Calculated properties

[optB88-vdW//rev-vdW-DF2] reaction CN* → C* + N* on Al/Co-terminated CoAl(110) precovered with 3.3 I per nm², 0.91 nm² cell (remark: not checked against measurements): reaction energy with each species adsorbed separately = 0.37 eV
[rev-vdW-DF2] Al(N(CH3)2)3 + RuCl4 → Al(N(CH3)2)3Cl + RuCl3 (all species adsorbed, RuAl(110), Al/Ru termination) (remark: this method puts whole depositions too far uphill): reaction energy with each species adsorbed separately = 0.63 eV
[optB88-vdW//rev-vdW-DF2] Si3H8* dissociation to SiH3SiH2SiH2* and H* on the Co/Si-terminated CoSi(100) surface with 13.7 preadsorbed Si atoms per nm², 1.17 nm² cell (remark: not checked against measurements): reaction energy with each species adsorbed separately = -1.06 eV
[optB88-vdW//rev-vdW-DF2] reaction Pt(CH3)2(cod)* + H* → Pt(CH3)(cod)* + CH4* on Pt(111), cod: 1,5-cyclooctadiene (remark: this method puts whole depositions too far uphill): reaction energy with each species adsorbed separately = -0.57 eV
[r2SCAN+rVV10] fluorine-terminated silicon (110) with one Si-F bond per top-layer atom, etch step (*Si)(*SiF)SiF2 + F2(g) → (*Si)SiF3 + *SiF2 (F2 breaking the Si-Si chain bond; once the site has reacted with 1 F2), 1.25 nm² cell (remark: not checked against measurements; a ligand bridges two atoms, which the equation doesn't show; the molecule's second half may instead land elsewhere or escape): E_rxn (product minus isolated reactants) = -7.20 eV
[rev-vdW-DF2] reaction Ta((CH3)3CN)(N(CH3)2)3(NH3)* → Ta((CH3)3CN)(N(CH3)2)2(NH3)* + N(CH3)2* on N-terminated ε-TaN(10-11) (remark: this method puts whole depositions too far uphill; a pose with a barely broken bond is lower): reaction energy with each species adsorbed separately = -2.25 eV
[rev-vdW-DF2//r2SCAN+rVV10] bare GaSb(110), etch step (*Br)(*SbH)GaBr2 → the surface without it + GaBr3(g) (GaBr3 leaving; once the site has reacted with 3 HBr), 1.58 nm² cell (remark: not checked against measurements): ΔE_rxn including desorption of the products = 1.28 eV
[RPBE//rev-vdW-DF2] acac* + HI* → Hacac* + I* over Cu(111), Hacac: acetylacetone (enol), acac: acetylacetonate (remark: not checked against measurements): reaction energy with each species adsorbed separately = -1.85 eV
[HSE06-D3(BJ)//r2SCAN+rVV10 with a ωB97M-V cluster correction] 4H-SiC(0001), with one H on each top Si atom, etch step (*C)3Si• + FNO(g) → (*C)3SiF + NO(g) (the dangling bond taking F from FNO), 0.98 nm² cell (remark: not checked against measurements; on the hexagonally stacked one of this polytype's two terraces): E_rxn (non-interacting products minus non-interacting reactants) = -4.18 eV, desorption energy of the gas-phase product = 0.11 eV
[rev-vdW-DF2] loss of one F atom from adsorbed SiF3CH3 to the surface, forming SiF2CH3* and F*, on Si-terminated Mo5Si3(110) (remark: not checked against measurements): reaction energy with each species adsorbed separately = -0.16 eV
[rev-vdW-DF2//r2SCAN+rVV10] clean (110) surface of Ta, reaction C5H5* + H* → CpH (ligand's removal by adsorbed hydrogen; following CpH → C5H5* + H*), 1.23 nm² cell (remark: not checked against measurements): overall reaction energy, products separated = 3.85 eV
[rev-vdW-DF2] cyclo[CH(O)CHCHCH2CHCH]* + O* → cyclo[CH(O)CHCHCHCHCH]* + OH* on Rh(100) (remark: not checked against measurements): reaction energy with each species adsorbed separately = -0.45 eV
[rev-vdW-DF2] Co(CH3NC(CH3)NCH2)(Me-amd)* → Co(Me-amd)* + CH3NC(CH3)NCH2* on the Co/Si-terminated CoSi2(110) surface, Me-amd: N,N'-dimethylacetamidinate (remark: this method puts whole depositions too far uphill): reaction energy with each species adsorbed separately = -2.37 eV
[RPBE//rev-vdW-DF2] the reaction cyclo[CH(SiCl2)CHCHCHCH]* → cyclo[CH(SiCl)CHCHCHCH]* + Cl* on Sc/Si-terminated ScSi(010) (axes c < a < b) (remark: not checked against measurements): reaction energy with each species adsorbed separately = -0.46 eV
[RPBE//rev-vdW-DF2] the reaction Al(CH3)2Cl* + Ti(CH3)Cl3* → Al(CH3)2Cl2* + Ti(CH3)Cl2* on Al-terminated Al3Ti(110) (remark: this method puts whole depositions too far uphill; an adsorbate has partly split): reaction energy with each species adsorbed separately = -0.14 eV
[rev-vdW-DF2//r2SCAN+rVV10] amorphous Si3N4 with 4.3 NH2 and 4.3 NH per nm², etch step (*N)3Si(NH2) + HCl(g) → (*N)2SiCl(NH2) + *NH (HCl breaking the Si-N back bond), at a site where one Si atom starts bonded to N at 1.73, N at 1.73, N at 1.79, N at 1.79 Å, 1.16 nm² cell (remark: not checked against measurements; one patch of a glass that a learned potential made; one site of one small amorphous model; the surface is metastable, as it has a lower form): energy change of reaction from isolated reactants to product, best site found = -1.30 eV